Simulation summary

At the PBEsol on HSE06 geometries level, the complex formed by phosphorus replacing carbon and magnesium replacing silicon in 4H-silicon carbide (4H polytype, charge 0, spin 1/2, on the quasi-cubic site of C and the quasi-cubic site of Si, about Cs symmetry, nucleus: Si with 3 C at 1.86 to 1.88 Å and 1 P at 2.15 Å, 5.21 Å from the atom with the most spin) (remark: the isotropic part lacks core polarization) shows an isotropic ²⁹Si hyperfine parameter A_iso of -2.99 MHz and an A_dip(²⁹Si) (A∥ = A_iso + 2A_dip) of -2.13 MHz.
According to HSE, Tc on Si's site in zinc-blende SiGe in F-43m (an ordered alloy, charge 0, spin 1/2, about D2d symmetry, nucleus: Si with 4 Ge at 2.40 Å, 7.84 Å from the atom with the most spin, mean of 4 alike) (remark: the isotropic part lacks core polarization) has an isotropic ²⁹Si hyperfine parameter A_iso of -0.92 MHz and an A_dip(²⁹Si) (A∥ = A_iso + 2A_dip) of -0.12 MHz.
At the HSE level, the complex formed by antisite nitrogen on the oxygen sublattice and antisite nitrogen on the oxygen sublattice in sinoite (disilicon dinitride oxide) (charge -1, spin 1/2, about Cs symmetry, nucleus: Si with 1 O at 1.62 Å and 3 N at 1.72 Å, 4.17 Å from the atom with the most spin, mean of 2 alike) (remark: this charge is never the stable one; the isotropic part lacks core polarization) shows an isotropic ²⁹Si hyperfine parameter A_iso of -4.89 MHz and an A_dip(²⁹Si) (A∥ = A_iso + 2A_dip) of -0.66 MHz.
According to r2SCAN on HSE06 geometries, In on Si's site next to interstitial Cr in diamond cubic Si in Fd-3m (charge 0, spin 5/2, about C3v symmetry, nucleus: Si with 4 Si at 2.35 to 2.36 Å, 4.5 Å from the atom with the most spin, mean of 3 alike) (remark: the isotropic part lacks core polarization) has an isotropic ²⁹Si hyperfine parameter A_iso of -3.03 MHz and an A_dip(²⁹Si) (A∥ = A_iso + 2A_dip) of -0.15 MHz.
According to r2SCAN on HSE06 geometries, the complex formed by sulfur replacing oxygen and carbon replacing silicon in quartz (silica) in P3221 (charge +1, spin 1/2, about C1 symmetry, nucleus: Si with 3 O at 1.61 Å and 1 S at 2.09 Å, 2.09 Å from the atom with the most spin) (remark: the isotropic part lacks core polarization) has an isotropic ²⁹Si hyperfine parameter A_iso of 30.1 MHz and an A_dip(²⁹Si) (A∥ = A_iso + 2A_dip) of 0.58 MHz.
At the PBEsol on HSE06 geometries level, the complex formed by interstitial hydrogen and fluorine replacing oxygen in zircon-type hafnium silicate (charge -1, spin 1/2, about C1 symmetry, nucleus: Si with 1 H at 1.47 Å, 3 O at 1.65 to 1.67 Å and 1 F at 1.98 Å, 3.59 Å from the atom with the most spin) (remark: this charge is never the stable one; the isotropic part lacks core polarization) shows an isotropic ²⁹Si hyperfine parameter A_iso of -133 MHz and an A_dip(²⁹Si) (A∥ = A_iso + 2A_dip) of -2.99 MHz.
According to r2SCAN on HSE06 geometries, the complex formed by magnesium replacing silicon and boron replacing silicon in β-silicon nitride (charge -2, spin 1/2, about Cs symmetry, nucleus: Si with 4 N at 1.73 to 1.77 Å, 3.19 Å from the atom with the most spin, mean of 2 alike) (remark: the isotropic part lacks core polarization) has an isotropic ²⁹Si hyperfine parameter A_iso of 3.46 MHz and an A_dip(²⁹Si) (A∥ = A_iso + 2A_dip) of -0.67 MHz.
According to r2SCAN on HSE06 geometries, Al on Hf's site next to Si on Hf's site in monoclinic HfO2 in P21/c (charge 0, spin 1/2, about C1 symmetry, nucleus: Si with 4 O at 1.64 to 1.66 Å, part of the defect, 2.87 Å from the atom with the most spin) (remark: a lower, rearranged state exists; the isotropic part lacks core polarization) has an isotropic ²⁹Si hyperfine parameter A_iso of 18.9 MHz and an A_dip(²⁹Si) (A∥ = A_iso + 2A_dip) of -0.56 MHz.
At the r2SCAN on HSE06 geometries level, the complex formed by interstitial hydrogen and phosphorus replacing silicon in zircon-type ZrSiO4 (charge -1, spin 1/2, about C1 symmetry, nucleus: Si with 4 O at 1.62 to 1.63 Å, 3.01 Å from the atom with the most spin) (remark: this charge is never the stable one; the isotropic part lacks core polarization) shows an isotropic ²⁹Si hyperfine parameter A_iso of -0.88 MHz and an A_dip(²⁹Si) (A∥ = A_iso + 2A_dip) of -0.32 MHz.